Simulation summary

- hexafluoroacetylacetone (enol) adsorbed on bare wurtzite ZnO(10-10), coverage 0.75 per nm², reacted: split into C5HO2F6 (on Zn) and H (on O), 1 O-H bond opened: r2SCAN+rVV10 (remark: not checked against measurements; other products may be lower) energy of reactive adsorption from the gas phase, negative for exothermic adsorption -2.64 eV
- SiH2I2 adsorbed on hydroxylated bixbyite In2O3(111), with 3.4 bridging OH per nm², coverage 0.56 per nm², reacted: split into SiH2 (on O) and 2 × I (on In), 2 I-Si bonds opened: RPBE-D3//r2SCAN+rVV10 (remark: not checked against measurements; other products may be lower) energy of reactive adsorption from the gas phase, negative for exothermic adsorption -2.96 eV
- HOAc on a clean IrO2(110) surface, coverage 0.83 per nm², reacted: split into C2H3O2 (on Ir) and H (on O), 1 O-H bond opened: rev-vdW-DF2 (remark: the same calculation in r2SCAN+rVV10 missed its lab check; the thin slab distorts; other products may be lower) energy of reactive adsorption from the gas phase, negative for exothermic adsorption -3.45 eV
- Hf(NMe2)4 adsorbed on GaAs(110), with one OH on each top Ga and one H on each top As, coverage 0.74 per nm², reacted: HfC8H26N4 (with H2 from the surface, on O): RPBE-D3//r2SCAN+rVV10 (remark: not checked against measurements; the surface is metastable, as it has a lower form; other products may be lower) energy of reactive adsorption from the gas phase, negative for exothermic adsorption -3.76 eV
- H2 adsorbed on the clean Pd(111) surface, coverage 0.95 per nm², reacted: split into 2 × H (on Pd), 1 H-H bond opened: RPBE (remark: the same calculation in r2SCAN+rVV10 missed its lab check; other products may be lower) energy of reactive adsorption from the gas phase, negative for exothermic adsorption -0.87 eV
- acetic acid adsorbed on hydroxylated monoclinic ZrO2(-111), with 2.3 terminal OH, 2.3 bridging OH and 2.3 H2O per nm², coverage 0.75 per nm², reacted: split into C2H3O2 (on Zr) and H (on O), 1 O-H bond opened: ωB97M-V//r2SCAN+rVV10 (remark: not checked against measurements; other products may be lower) energy of reactive adsorption from the gas phase, negative for exothermic adsorption -1.78 eV
- HBr adsorbed on the clean Re(0001) surface, coverage 0.95 per nm², reacted: split into Br (on Re) and H (on Re), 1 Br-H bond opened: rev-vdW-DF2 (remark: the same calculation in r2SCAN+rVV10 missed its lab check; other products may be lower) energy of reactive adsorption from the gas phase, negative for exothermic adsorption -2.67 eV
- HCOOH adsorbed on Si(100)-(2×1), with one F on each dimer atom, coverage 0.85 per nm², reacted: 1 of its O on 1 Si, its C on 1 Si, inserted into a surface bond, and in the surface 1 Si-Si bond opened: HSE06-D3//r2SCAN+rVV10 (remark: not checked against measurements; other products may be lower) energy of reactive adsorption from the gas phase, negative for exothermic adsorption -1.29 eV
- NF3 adsorbed on amorphous HfO2 with 6.7 F per nm², coverage 0.84 per nm², reacted: split into NO (with O from the surface, unbound) and 3 × F (on Hf), 3 F-N bonds opened: rev-vdW-DF2//r2SCAN+rVV10 (remark: not checked against measurements; one small patch, and a learned potential made the glass; the surface is metastable, as it has a lower form; other products may be lower) energy of reactive adsorption from the gas phase, negative for exothermic adsorption -4.74 eV
- WF6 adsorbed on hydroxylated MgO(111) having 13.1 bridging OH/nm², coverage 1.09 per nm², reacted: split into WOF5 (with O from the surface, unbound) and F (on Mg), 1 W-F bond opened: HSE06-D3//r2SCAN+rVV10 (remark: not checked against measurements; other products may be lower) energy of reactive adsorption from the gas phase, negative for exothermic adsorption -2.53 eV
- ZnEt2 adsorbed on bare monoclinic WO3(001), coverage 0.92 per nm², reacted: split into ZnC2H5 (on O) and C2H5 (on O), 1 Zn-C bond opened: RPBE-D3//r2SCAN+rVV10 (remark: not checked against measurements; electrons probably enter the slab's conduction band, so it's sensitive to the cell and method; other products may be lower) energy of reactive adsorption from the gas phase, negative for exothermic adsorption -1.06 eV
- trisilylamine adsorbed on Ge(100)-(2×1), with one Cl on each dimer atom, coverage 0.78 per nm², reacted: split into Si3NH8Cl (with Cl from the surface, unbound) and H (on Ge), 1 Si-H bond opened: HSE06-D3//r2SCAN+rVV10 (remark: not checked against measurements; other products may be lower) energy of reactive adsorption from the gas phase, negative for exothermic adsorption -1.00 eV
- GaMe3 adsorbed on bare WC(0001), ending in W, coverage 1.14 per nm², reacted: split into GaC2H4 (on W), CH3 (on W) and 2 × H (on W), 1 Ga-C and 2 C-H bonds opened: r2SCAN+rVV10 (remark: this method missed its lab check; other products may be lower) energy of reactive adsorption from the gas phase, negative for exothermic adsorption -4.36 eV
- SiMe3Cl adsorbed on bare α-Al2O3(1-102), coverage 0.82 per nm², reacted: split into SiC3H9 (on O) and Cl (on Al), 1 Si-Cl bond opened: r2SCAN+rVV10 (remark: not checked against measurements; other products may be lower) energy of reactive adsorption from the gas phase, negative for exothermic adsorption -1.63 eV
- ZnEt2 adsorbed on AlN(0001), with three F for every four top Al atoms, coverage 1.00 per nm², reacted: split into ZnC2H5 (on F) and C2H5 (on Al), 1 Zn-C bond opened: r2SCAN+rVV10 (remark: not checked against measurements; the slab has an unscreened polarization field; other products may be lower) energy of reactive adsorption from the gas phase, negative for exothermic adsorption -3.19 eV
- Hf(NMe2)4 adsorbed on bare rutile GeO2(110), coverage 0.93 per nm², reacted: split into HfC6H18N3 (on Ge and O) and C2H6N (on Ge), 1 Hf-N bond opened: ωB97M-V//r2SCAN+rVV10 (remark: not checked against measurements; depends on the slab's thickness; other products may be lower) energy of reactive adsorption from the gas phase, negative for exothermic adsorption -5.01 eV
- GaMe3 adsorbed on bare 4H-SiC(11-20), coverage 0.93 per nm², reacted: split into GaC2H6 (on C) and CH3 (on Si), 1 Ga-C bond opened: r2SCAN+rVV10 (remark: this method missed its lab check; other products may be lower) energy of reactive adsorption from the gas phase, negative for exothermic adsorption -3.31 eV
- GaMe3 adsorbed on α-cristobalite SiO2(101) with 4.9 OCH3 per nm², coverage 0.61 per nm², reacted: split into GaC2H6 (on O) and C2H6 (with CH3 from the surface, unbound), 1 Ga-C bond opened: RPBE-D3//r2SCAN+rVV10 (remark: not checked against measurements; other products may be lower) energy of reactive adsorption from the gas phase, negative for exothermic adsorption -2.12 eV
- AlEt3 adsorbed on GaN(0001), with OH on three in four of the top Ga atoms and H2O on the rest, coverage 0.95 per nm², reacted: split into AlC4H11O (with OH from the surface, on O) and C2H5 (on Ga), 1 Al-C bond opened: ωB97M-V//r2SCAN+rVV10 (remark: not checked against measurements; the slab has an unscreened polarization field; counts from the monomer, though the vapour can be largely dimers; the surface is metastable, as it has a lower form; other products may be lower) energy of reactive adsorption from the gas phase, negative for exothermic adsorption -1.81 eV